Computed values

formula	symmetry	case	functional	E_vac − E_CBM [eV]
Cd2Hg2S3Se	P3m1	(11-20) surface, 6.4 Å film	PBE	4.3